Calculated properties

Compound	Space group	Theory	Remark	Formation energy [eV/atom]
H4GeNI3	No. 146	LDA	doubtful: it relaxed to a cell whose proportions differ from the given one's by over 8%	-0.67
Ti-Mo-Ir-Co compound TiMoIr2Co4	No. 38	SevenNet-0 (machine-learned potential)	-	-0.30